Simulation summary

Compound & Symmetry & Theory & Excess of the smallest direct bandgap over the fundamental bandgap at the DD-r2SCANH level [eV] \\
\hline
monoclinic MgAl3GeN5 & P21, No. 4 & DD-r2SCANH with spin-orbit coupling & 0.00 \\
trigonal LaAcO2Te & P3m1, No. 156 & DD-r2SCANH with spin-orbit coupling & 0.13 \\
monoclinic MgAl2SiN4 & P21, No. 4 & DD-r2SCANH & 0.22 \\
tetragonal InGaAl2N4 & P-4m2, No. 115 & DD-r2SCANH with spin-orbit coupling & 0.00 \\
orthorhombic ZnGa2GeN4 & Pmc21, No. 26 & DD-r2SCANH with spin-orbit coupling & 0.00 \\
LiSrPO4 & P31c & DD-r2SCANH with spin-orbit coupling & 0.00 \\
orthorhombic CaNiCo2O6 & Cmcm, No. 63 & DD-r2SCANH & 0.05 \\
orpiment (As2S3) & P21/c & DD-r2SCANH with spin-orbit coupling & 0.26 \\
tetragonal KZn4As2P & P4/mmm, No. 123 & DD-r2SCANH with spin-orbit coupling & 0.00 \\
MgAlAsSe & Pmn21 & DD-r2SCANH with spin-orbit coupling & 0.00 \\
tetragonal BiB2S4 & P4/nnc, No. 126 & DD-r2SCANH with spin-orbit coupling & 0.08 \\
rhombohedral BaPbSn2O6 & R3, No. 146 & DD-r2SCANH with spin-orbit coupling & 0.50 \\
trigonal CsScP2Se6 & P312, No. 149 & DD-r2SCANH with spin-orbit coupling & 0.10 \\
BaAu2SiSe4 & I222 & DD-r2SCANH with spin-orbit coupling & 0.22 \\
CdAl2SiP4 & I-42m & DD-r2SCANH with spin-orbit coupling & 0.00 \\
tetragonal AgCu2TaTe4 & P-42m, No. 111 & DD-r2SCANH with spin-orbit coupling & 0.66 \\
monoclinic SiAs2S4 & C2, No. 5 & DD-r2SCANH with spin-orbit coupling & 0.24 \\
orthorhombic MgGa2GeN4 & Cmc21, No. 36 & DD-r2SCANH with spin-orbit coupling & 0.00 \\
orthorhombic SnBrF & Pnma, No. 62 & DD-r2SCANH with spin-orbit coupling & 0.08 \\
trigonal MoTe3O9 & P31c, No. 159 & DD-r2SCANH with spin-orbit coupling & 0.07 \\
delafossite CuScO2 & R-3m & DD-r2SCANH with spin-orbit coupling & 0.04 \\
rhombohedral ScInO3 & R-3, No. 148 & DD-r2SCANH with spin-orbit coupling & 0.20 \\
orthorhombic CuInGaPSe2 & Imm2, No. 44 & DD-r2SCANH with spin-orbit coupling & 0.00 \\
monoclinic La2O2(O2) & C2/m, No. 12 & DD-r2SCANH with spin-orbit coupling & 0.15 \\
orthorhombic AgC4N3 & Ima2, No. 46 & DD-r2SCANH with spin-orbit coupling & 0.07 \\
cubic ZrV2O7 & Pa-3, No. 205 & DD-r2SCANH with spin-orbit coupling & 0.03 \\
rhombohedral MgCN2 & R-3m, No. 166 & DD-r2SCANH & 0.78 \\
trigonal Hf2(CN2)N2 & P-3m1, No. 164 & DD-r2SCANH with spin-orbit coupling & 0.32 \\
chalcopyrite MgGeP2 & - & DD-r2SCANH with spin-orbit coupling & 0.00 \\
Cu2CdSiTeSe3 & Cm & DD-r2SCANH with spin-orbit coupling & 0.00 \\
orthorhombic Ag2SiO3 & Cmc21, No. 36 & DD-r2SCANH with spin-orbit coupling & 0.31 \\
tetragonal CuAlGeSiAs4 & I-4, No. 82 & DD-r2SCANH with spin-orbit coupling & 0.30 \\